DFT results

Calculations on Ti3Sn [Pm-3m] with PBE yield a magnetic moment per atom of 0.0 μB per atom.
Calculations on sulvanite Cu3NbS4 with r2SCAN+rVV10 yield an exothermicity of the O2 uptake reaction of 5.28 eV per molecule and a relative mass taken up as O2 in the first step of 4.9 %.
With r2SCAN, we obtain for ScTiBe4 [P-3m1] a ΔEf of -0.1 eV per atom.
Calculations on Cs2HgSiO4 [I-4] with r2SCAN+rVV10 yield a V/N of 18 Å³/atom.
With r2SCAN, we obtain for Pd3CrS4 [P42/m] a shear elastic modulus of 29 GPa and a Young's modulus of elasticity of 80 GPa.
Calculations on LiCuNbBr7 [C2/m] with HSE06 yield a calculated band gap Eg of 1.1 eV.
Calculations on MgAl2S4 [Pc] with G0W0@r2SCAN, before the exciton yield a one-shot GW bandgap before subtracting the exciton binding energy of 5.80 eV.
Calculations on Zn2AuGaO4 [R3m] with r2SCAN yield a D_calc of 8.00 g/cm^3, a decomposition energy ΔEd (compound minus competing phases) of 53 meV/atom and an E_coh of 4.03 eV per atom.
With r2SCAN+rVV10, we obtain for RbSrCl3 [I4mm] a D_calc of 3.33 g/cm^3 and an E_coh of 3.82 eV per atom.
With r2SCAN, we obtain for Na2BiRuO6 [R-3] a V/N of 13 Å³/atom.
Calculations on TiOF [Pmn21] with r2SCAN yield a D_calc of 3.96 g/cm^3, a decomposition energy ΔEd (compound minus competing phases) of 34 meV/atom and an E_coh of 6.15 eV per atom. Experiment gives TiOF (rutile, P42/mnm) a density of 4.22 g/cm³ (X-ray density, X-ray cell).
With r2SCAN, we obtain for Ca6MgNi2 [Immm] a ΔEf of 0.0 eV per atom.
Calculations on Ba2TaO3(BO3) [Cmcm] with r2SCAN yield a calculated band gap Eg of 4.3 eV.
With the learned potential PET-MAD, at its own relaxed structure and not DFT's, we obtain for Pb3Bi2O6 [Cmm2] a MLIP-relaxed volume of 21.86 Å³/atom, a formation energy (MLIP relaxation, no DFT) of -1.146 eV per atom and an energy above the convex hull after relaxation with a machine-learned potential alone of 124 meV/atom.
Calculations on LiNdAs2 [P4/nmm] with PBE yield a D_calc of 5.92 g/cm^3, a decomposition energy ΔEd (compound minus competing phases) of -2 meV/atom and a total density of states (TDOS) at EF of 0.21 per eV per atom.
Calculations on Zn3(SO4)2(TeO3) [P1] with G0W0 with the Bethe-Salpeter equation (from r2SCAN) yield a calculated optical band gap (G0W0-BSE) of 5.56 eV, a lowest zero-momentum exciton energy EX (G0W0/BSE) of 5.60 eV and a calculated exciton binding energy included in the optical gap of 1.51 eV.
Calculations on SrThAs2 [R-3m] with r2SCAN+rVV10 yield a magnetic moment per atom of 0.0 μB per atom.
Calculations on La3RhAu5 [Amm2] with r2SCAN yield a shear elastic modulus of 13 GPa and a Young's modulus of elasticity of 36 GPa.
Calculations on CaMn4Au3O12 [Im-3] (double counting: following, kelvin: 600) with PBEsol+DMFT at 600 K yield a DMFT magnetic-ion character of the band-edge states (lesser of the two edge values, 0 if there is no gap or a broad band defines it) of 0.0 %.
With r2SCAN, we obtain for Cs2HfF6 [Fm-3m] a magnetic moment per atom of 0.0 μB per atom.
With r2SCAN, we obtain for orthorhombic FeS2 a D_calc of 4.93 g/cm^3, a decomposition energy ΔEd (compound minus competing phases) of -94 meV/atom and an E_coh of 4.04 eV per atom. Experiment gives it a density of 4.89 g/cm³ (marcasite, specific gravity) and a cohesive energy of 3.92 eV per atom (marcasite).
Calculations on HfTaCo [F-43m] with r2SCAN yield a D_calc of 12.73 g/cm^3, a decomposition energy ΔEd (compound minus competing phases) of 468 meV/atom, an E_coh of 6.16 eV per atom and a total density of states (TDOS) at EF of 0.64 per eV per atom.
With r2SCAN, we obtain for NaCuF6 [R-3] a ΔEf of -1.6 eV per atom.
Calculations on Pb2Cl3F [Cc] with HSE06 yield a calculated Eg (direct) of 4.94 eV and a D_calc of 5.28 g/cm^3.